Relaxed structures from a DFT study of interstitial Li at the C core of the 90° Shockley partial in SiC (F-43m)

They can include metastable forms and reference structures, such as a clean host or a free molecule. Learned potentials proposed many of the starting structures, and made any amorphous part.

The defect in the dipole's cell (C288LiSi288, charge +1), relaxed in r2SCAN:
577
Lattice="15.0888 -15.1411 0.0158 16.9147 15.1411 -0.0209 0 0 12.3218" pbc="T T T"
Si 17.461 -12.284 0.012
C 12.057 -10.412 0.011
Si 13.842 -9.774 0.01
C 8.443 -7.878 0.017
C 13.825 -7.881 0.006
Si 15.61 -7.253 0.006
C 15.645 -5.363 0.005
C 20.926 -5.382 0.006
Si 22.698 -4.793 0.023
Si 6.6 -4.692 0.011
Si 17.432 -4.734 0.003
C 22.751 -2.903 0.025
C 27.847 -2.917 0.009
C 6.524 -2.803 0.006
C 17.538 -2.844 0
Si 2.877 -2.195 0.012
Si 14.032 -2.196 0.002
C 2.618 -0.308 0.034
C 14.292 -0.313 0.003
Si 0.817 0.322 0.008
Si 6.051 0.362 0.017
C 16.276 2.212 -0.002
C 27.278 2.161 0.018
Si 18.075 2.844 -0.005
Si 29.056 2.835 0
Si 12.823 2.898 -0.001
C 18.152 4.734 0
C 23.55 4.681 0.025
C 12.867 4.765 0.005
Si 25.35 5.342 0.01
Si 14.628 5.378 0.002
Si 19.946 5.358 0.005
C 9.34 7.241 -0.003
C 14.636 7.256 0.006
C 19.966 7.254 0.002
Si 11.104 7.848 0.019
Si 16.4 7.887 0
Si 21.754 7.891 0.007
C 11.082 9.714 0.048
C 16.364 9.774 -0.003
C 21.731 9.79 -0.004
Si 12.828 10.351 0.007
Si 18.128 10.409 -0.006
C 18.032 12.298 -0.013
Si 14.474 12.904 -0.014
Si 10.913 0.501 0.137
Si 23.539 2.759 0.066
Si 24.519 -2.349 0.182
C 25.059 -0.521 0.649
Si 8.813 0.506 1.166
C 26.595 -0.499 1.324
C 9.41 -2.731 1.448
C 13.057 -12.935 1.549
C 14.74 -10.405 1.549
C 20.031 -10.367 1.53
Si 16.509 -9.77 1.548
C 11.131 -7.885 1.547
C 16.492 -7.884 1.545
C 21.776 -7.883 1.537
Si 12.932 -7.251 1.548
Si 18.262 -7.251 1.544
C 12.967 -5.351 1.547
C 18.292 -5.369 1.543
C 7.55 -5.295 1.547
Si 20.065 -4.756 1.545
Si 9.368 -4.658 1.508
Si 14.772 -4.728 1.546
C 20.148 -2.87 1.539
C 14.878 -2.836 1.547
Si 16.694 -2.204 1.539
Si 11.338 -2.15 1.526
C 22.169 -0.383 1.489
C 16.934 -0.317 1.525
Si 18.756 0.311 1.498
Si 30.179 0.312 1.516
C 3.261 2.229 1.533
C 13.646 2.22 1.54
C 18.96 2.2 1.527
C 8.448 2.319 1.466
Si 20.791 2.807 1.533
Si 4.984 2.904 1.516
Si 10.199 2.946 1.524
Si 15.422 2.851 1.54
C 15.494 4.737 1.542
C 20.846 4.71 1.541
C 26.244 4.669 1.539
C 10.219 4.795 1.538
Si 6.697 5.4 1.507
Si 11.989 5.379 1.544
Si 17.272 5.369 1.54
C 17.29 7.26 1.541
C 22.667 7.253 1.548
Si 13.747 7.871 1.548
Si 19.07 7.892 1.54
C 13.714 9.75 1.55
C 19.041 9.787 1.536
Si 15.464 10.393 1.538
Si 20.821 10.432 1.535
C 15.372 12.28 1.526
Si 17.112 12.929 1.525
C 16.889 14.821 1.52
Si 14.821 -12.294 1.552
Si 11.134 -9.799 1.553
Si 23.546 -7.298 1.55
Si 7.544 -7.225 1.559
C 23.542 -5.448 1.559
Si 25.293 -4.849 1.628
C 3.825 -2.813 1.556
Si 21.92 -2.276 1.555
Si 26.97 -2.338 1.56
Si 5.611 -2.143 1.568
C 5.337 -0.257 1.613
C 11.755 -0.299 1.589
Si 3.483 0.344 1.565
Si 13.498 0.329 1.558
Si 26.27 2.733 1.56
Si 22.651 5.332 1.566
C 11.989 7.243 1.556
C 25.268 -3.004 1.722
C 24.383 2.105 1.654
Si 23.908 0.231 1.887
C 9.091 -0.276 2.893
Si 8.601 -2.102 3.021
C 29.28 -0.336 3.014
Si 21.332 0.268 3.017
Si 27.408 0.264 2.969
Si 7.578 2.947 3.014
C 7.58 4.801 3.042
C 15.718 -12.926 3.09
Si 17.468 -12.286 3.093
C 12.052 -10.421 3.088
C 17.396 -10.402 3.087
Si 13.838 -9.78 3.087
Si 19.151 -9.761 3.081
C 8.442 -7.881 3.095
C 13.824 -7.886 3.086
C 19.132 -7.889 3.082
Si 15.609 -7.255 3.085
Si 20.895 -7.276 3.08
Si 10.237 -7.226 3.083
C 15.646 -5.366 3.084
C 20.903 -5.418 3.085
C 10.257 -5.301 3.07
Si 22.668 -4.851 3.092
Si 12.081 -4.702 3.086
Si 17.431 -4.736 3.083
Si 6.652 -4.634 3.093
C 22.675 -3.022 3.089
C 27.851 -2.905 3.106
C 12.164 -2.804 3.095
C 17.533 -2.848 3.08
C 6.646 -2.668 3.092
Si 2.868 -2.198 3.089
Si 14.023 -2.19 3.09
Si 19.321 -2.225 3.076
C 2.624 -0.307 3.088
C 14.294 -0.307 3.111
C 19.542 -0.336 3.055
Si 0.826 0.323 3.072
Si 10.864 0.347 3.091
Si 16.1 0.324 3.084
C 11.014 2.238 3.059
C 16.284 2.212 3.077
C 21.657 2.156 3.094
C 27.246 2.164 3.065
C 5.822 2.351 3.068
Si 18.083 2.842 3.072
Si 29.038 2.823 3.061
Si 12.788 2.854 3.075
C 12.846 4.735 3.083
C 18.158 4.736 3.077
C 23.546 4.683 3.127
Si 25.351 5.335 3.085
Si 9.342 5.397 3.073
Si 14.617 5.363 3.082
Si 19.953 5.36 3.081
C 14.628 7.245 3.086
C 9.338 7.251 3.082
C 19.976 7.265 3.079
Si 11.108 7.842 3.103
Si 16.395 7.882 3.081
Si 21.77 7.907 3.084
C 11.093 9.695 3.131
C 16.36 9.77 3.078
C 21.762 9.829 3.075
Si 12.828 10.354 3.096
Si 18.124 10.406 3.074
C 18.026 12.296 3.066
Si 14.468 12.915 3.059
Si 6.015 0.501 3.215
Si 23.528 2.762 3.181
Si 24.354 -2.355 3.269
C 23.838 -0.516 3.734
Si 8.107 0.511 4.251
C 22.297 -0.505 4.404
C 8.438 2.321 4.549
C 13.043 -12.938 4.621
Si 14.815 -12.299 4.627
C 14.736 -10.409 4.628
C 20.03 -10.364 4.63
Si 11.153 -9.775 4.627
Si 16.507 -9.773 4.627
C 11.141 -7.871 4.622
C 16.489 -7.887 4.626
C 21.778 -7.881 4.621
Si 18.259 -7.256 4.622
Si 23.547 -7.287 4.637
Si 7.542 -7.226 4.635
Si 12.937 -7.245 4.624
C 12.972 -5.351 4.621
C 18.286 -5.377 4.623
C 23.544 -5.431 4.644
C 7.549 -5.299 4.632
Si 20.059 -4.77 4.622
Si 9.365 -4.66 4.622
Si 14.775 -4.729 4.623
C 20.133 -2.895 4.62
C 3.808 -2.832 4.623
C 14.884 -2.84 4.623
C 9.402 -2.734 4.619
Si 21.902 -2.334 4.61
Si 26.961 -2.275 4.633
Si 16.695 -2.205 4.62
Si 5.576 -2.144 4.628
C 26.734 -0.379 4.551
C 16.934 -0.319 4.619
Si 3.421 0.335 4.647
Si 13.434 0.34 4.647
Si 18.732 0.315 4.598
Si 30.157 0.309 4.572
C 3.254 2.229 4.623
C 13.635 2.222 4.62
C 18.946 2.205 4.615
Si 15.42 2.847 4.616
Si 20.769 2.822 4.617
Si 26.34 2.814 4.627
Si 4.98 2.909 4.62
Si 10.194 2.901 4.598
C 15.492 4.735 4.621
C 20.838 4.721 4.626
C 26.28 4.715 4.619
C 10.215 4.767 4.609
Si 22.643 5.345 4.645
Si 6.699 5.399 4.593
Si 11.983 5.368 4.626
Si 17.272 5.366 4.618
C 11.987 7.235 4.639
C 17.289 7.256 4.62
C 22.664 7.26 4.629
Si 13.747 7.865 4.628
Si 19.068 7.887 4.619
C 13.717 9.742 4.63
C 19.037 9.78 4.614
Si 15.463 10.395 4.617
Si 20.815 10.423 4.613
C 15.37 12.286 4.605
Si 17.112 12.931 4.603
C 16.89 14.824 4.586
Si 25.301 -4.833 4.683
C 25.279 -2.979 4.739
Si 11.295 -2.152 4.65
C 5.164 -0.283 4.682
C 11.574 -0.268 4.694
C 24.559 2.142 4.739
Si 24.988 0.259 4.944
C 7.826 -0.284 5.961
Si 21.486 0.258 6.034
Si 8.32 -2.136 6.093
C 19.622 -0.339 6.098
C 29.36 -0.338 6.13
Si 27.569 0.266 6.082
C 21.686 2.156 6.135
C 5.874 2.256 6.145
Si 29.059 2.837 6.149
Si 7.588 2.934 6.102
C 7.579 4.79 6.128
Si 9.344 5.385 6.148
C 18.032 12.298 6.146
Si 14.473 12.906 6.145
C 15.71 -12.927 6.171
Si 17.461 -12.285 6.173
C 12.058 -10.411 6.17
C 17.395 -10.398 6.168
Si 13.842 -9.774 6.169
Si 19.149 -9.744 6.163
C 8.442 -7.877 6.176
C 13.825 -7.881 6.167
C 19.137 -7.87 6.163
Si 15.61 -7.253 6.166
Si 20.906 -7.258 6.161
Si 10.243 -7.235 6.162
C 15.644 -5.363 6.166
C 20.926 -5.383 6.166
C 10.272 -5.326 6.15
Si 22.698 -4.794 6.182
Si 6.6 -4.692 6.171
Si 12.091 -4.713 6.161
Si 17.431 -4.735 6.163
C 22.751 -2.905 6.184
C 27.845 -2.914 6.171
C 6.524 -2.803 6.167
C 12.194 -2.822 6.161
C 17.535 -2.845 6.161
Si 2.877 -2.195 6.172
Si 14.032 -2.196 6.163
Si 19.33 -2.224 6.15
C 2.617 -0.308 6.193
C 14.292 -0.313 6.164
Si 0.816 0.322 6.164
Si 16.089 0.323 6.151
Si 6.051 0.361 6.178
C 16.276 2.211 6.158
C 27.279 2.166 6.152
C 11.071 2.346 6.153
Si 18.074 2.844 6.153
Si 23.536 2.763 6.211
Si 12.823 2.898 6.16
C 18.152 4.734 6.16
C 23.549 4.684 6.188
C 12.867 4.764 6.166
Si 25.349 5.345 6.156
Si 14.628 5.377 6.163
Si 19.946 5.358 6.163
C 9.34 7.241 6.158
C 14.636 7.256 6.167
C 19.966 7.254 6.162
Si 11.104 7.849 6.181
Si 16.4 7.887 6.161
Si 21.754 7.891 6.165
C 11.082 9.714 6.209
C 16.364 9.774 6.157
C 21.731 9.79 6.157
Si 12.827 10.353 6.168
Si 18.128 10.409 6.154
Si 24.522 -2.339 6.325
Si 10.913 0.501 6.298
C 25.045 -0.509 6.751
Si 8.813 0.506 7.327
C 26.588 -0.486 7.486
C 9.41 -2.731 7.609
C 22.126 -0.398 7.642
C 8.448 2.319 7.627
C 13.053 -12.936 7.708
Si 14.82 -12.293 7.712
C 14.739 -10.405 7.709
C 20.031 -10.367 7.691
Si 11.143 -9.79 7.71
Si 16.509 -9.771 7.708
C 11.132 -7.881 7.707
C 16.491 -7.885 7.706
C 21.776 -7.882 7.698
Si 18.262 -7.252 7.704
Si 23.546 -7.296 7.711
Si 7.544 -7.226 7.719
Si 12.934 -7.249 7.708
C 12.967 -5.35 7.708
C 18.29 -5.371 7.704
C 23.542 -5.446 7.72
C 7.55 -5.296 7.708
Si 20.063 -4.76 7.705
Si 9.368 -4.658 7.668
Si 14.772 -4.728 7.707
C 20.141 -2.874 7.699
C 3.825 -2.813 7.716
C 14.878 -2.836 7.708
Si 21.91 -2.292 7.711
Si 26.964 -2.333 7.716
Si 16.693 -2.204 7.7
Si 5.611 -2.143 7.729
Si 11.338 -2.15 7.687
C 11.756 -0.299 7.75
C 16.933 -0.318 7.687
Si 3.483 0.344 7.725
Si 13.498 0.329 7.719
Si 18.752 0.311 7.658
Si 30.19 0.313 7.666
C 3.261 2.229 7.695
C 13.647 2.22 7.701
C 18.956 2.199 7.687
Si 20.782 2.809 7.687
Si 26.311 2.782 7.662
Si 4.984 2.904 7.677
Si 10.2 2.946 7.685
Si 15.423 2.85 7.701
C 15.495 4.737 7.703
C 20.844 4.711 7.701
C 26.248 4.685 7.694
C 10.22 4.796 7.699
Si 22.647 5.337 7.722
Si 6.697 5.401 7.668
Si 11.989 5.38 7.706
Si 17.273 5.369 7.701
C 11.989 7.244 7.718
C 17.29 7.259 7.702
C 22.666 7.255 7.709
Si 13.747 7.872 7.708
Si 19.07 7.892 7.701
C 13.714 9.751 7.711
C 19.041 9.787 7.697
Si 15.465 10.391 7.697
Si 20.821 10.432 7.696
C 15.374 12.279 7.685
Si 17.114 12.928 7.685
C 16.893 14.821 7.679
Si 25.292 -4.844 7.786
C 5.337 -0.257 7.774
C 24.365 2.105 7.81
C 25.263 -2.996 7.876
Si 23.84 0.19 7.951
C 9.091 -0.276 9.054
Si 27.494 0.225 9.137
C 12.05 -10.422 9.249
C 17.396 -10.402 9.248
Si 13.839 -9.78 9.249
Si 19.151 -9.761 9.242
C 13.824 -7.886 9.247
C 19.132 -7.888 9.243
Si 15.61 -7.255 9.246
Si 20.896 -7.276 9.241
Si 10.238 -7.226 9.245
C 15.645 -5.366 9.245
C 20.903 -5.416 9.245
C 10.257 -5.301 9.231
Si 12.082 -4.701 9.247
Si 17.431 -4.736 9.244
C 22.675 -3.018 9.25
C 17.533 -2.848 9.241
Si 19.32 -2.227 9.239
Si 8.601 -2.102 9.182
C 2.625 -0.307 9.249
C 19.539 -0.336 9.218
C 29.312 -0.346 9.178
Si 0.829 0.323 9.233
Si 16.1 0.324 9.246
Si 21.323 0.267 9.186
C 11.014 2.238 9.22
C 16.284 2.212 9.238
C 27.237 2.157 9.221
C 5.822 2.352 9.229
Si 18.081 2.842 9.233
Si 29.042 2.824 9.222
Si 7.578 2.947 9.175
Si 12.788 2.854 9.237
C 12.846 4.735 9.244
C 18.158 4.736 9.238
C 7.58 4.802 9.203
Si 25.352 5.336 9.248
Si 9.342 5.398 9.234
Si 14.617 5.362 9.243
Si 19.952 5.361 9.242
C 14.629 7.245 9.246
C 9.339 7.253 9.243
C 19.976 7.265 9.24
Si 16.396 7.881 9.242
Si 21.769 7.908 9.245
C 16.36 9.77 9.238
C 21.762 9.83 9.236
Si 18.125 10.406 9.235
C 18.027 12.296 9.226
Si 14.477 12.901 9.22
C 15.716 -12.926 9.251
Si 17.468 -12.286 9.254
C 8.442 -7.883 9.256
Si 22.668 -4.849 9.253
Si 6.652 -4.635 9.254
C 27.85 -2.898 9.265
C 12.164 -2.804 9.257
C 6.646 -2.669 9.253
Si 2.869 -2.198 9.25
Si 14.023 -2.19 9.251
C 14.295 -0.307 9.272
Si 10.864 0.347 9.252
Li 25.41 1.231 9.257
C 21.644 2.158 9.254
Si 23.481 2.785 9.336
C 23.543 4.688 9.287
Si 11.107 7.845 9.263
C 11.091 9.7 9.291
Si 12.828 10.355 9.256
Si 24.357 -2.354 9.425
Si 6.015 0.501 9.376
C 23.853 -0.505 9.889
Si 8.107 0.511 10.412
C 22.307 -0.497 10.563
C 26.729 -0.37 10.714
Si 30.172 0.31 10.745
C 8.438 2.321 10.71
C 16.896 14.823 10.748
C 13.038 -12.939 10.784
Si 14.814 -12.298 10.789
C 14.735 -10.409 10.79
C 20.03 -10.364 10.791
Si 11.158 -9.77 10.793
Si 16.507 -9.773 10.788
C 11.142 -7.869 10.784
C 16.489 -7.887 10.787
C 21.778 -7.88 10.782
Si 18.26 -7.255 10.783
Si 23.547 -7.286 10.798
Si 7.543 -7.227 10.798
Si 12.939 -7.244 10.786
C 12.972 -5.351 10.783
C 18.287 -5.375 10.785
C 23.544 -5.429 10.806
C 7.549 -5.3 10.793
Si 20.06 -4.768 10.784
Si 25.301 -4.831 10.846
Si 9.365 -4.66 10.784
Si 14.776 -4.728 10.785
C 20.136 -2.891 10.781
C 3.808 -2.831 10.785
C 14.885 -2.84 10.784
C 9.402 -2.734 10.78
Si 21.906 -2.33 10.773
Si 26.961 -2.279 10.798
Si 11.295 -2.152 10.812
Si 16.696 -2.205 10.782
Si 5.576 -2.144 10.789
C 5.164 -0.283 10.843
C 16.936 -0.319 10.782
Si 3.421 0.335 10.808
Si 13.434 0.34 10.808
Si 18.734 0.315 10.765
C 3.254 2.229 10.783
C 13.635 2.222 10.781
C 18.945 2.205 10.778
Si 15.42 2.847 10.778
Si 20.763 2.823 10.785
Si 26.364 2.842 10.841
Si 4.98 2.909 10.781
Si 10.194 2.901 10.759
C 15.492 4.735 10.782
C 20.838 4.721 10.787
C 26.282 4.723 10.786
C 10.215 4.767 10.769
Si 22.641 5.348 10.812
Si 6.699 5.399 10.754
Si 11.983 5.369 10.787
Si 17.272 5.365 10.78
C 11.987 7.236 10.799
C 17.289 7.256 10.781
C 22.664 7.261 10.791
Si 13.747 7.865 10.788
Si 19.068 7.887 10.781
C 13.717 9.742 10.789
C 19.037 9.78 10.775
Si 15.465 10.392 10.779
Si 20.815 10.423 10.775
C 15.373 12.284 10.767
Si 17.115 12.929 10.765
C 25.276 -2.973 10.903
C 11.574 -0.269 10.855
C 24.572 2.129 10.904
Si 24.964 0.204 11.213
C 7.825 -0.284 12.122
Si 21.505 0.261 12.213
C 15.71 -12.927 12.332
C 17.395 -10.397 12.329
Si 19.149 -9.743 12.324
C 19.137 -7.87 12.324
Si 20.906 -7.257 12.323
Si 10.243 -7.235 12.326
C 10.272 -5.326 12.311
Si 12.091 -4.713 12.323
C 12.195 -2.823 12.322
Si 19.334 -2.222 12.314
Si 8.319 -2.136 12.254
C 19.632 -0.338 12.262
C 29.364 -0.34 12.29
Si 16.089 0.324 12.313
Si 27.576 0.265 12.253
C 21.689 2.159 12.295
C 5.874 2.256 12.305
C 11.071 2.347 12.314
Si 7.588 2.934 12.263
C 7.579 4.79 12.289
Si 9.344 5.385 12.308
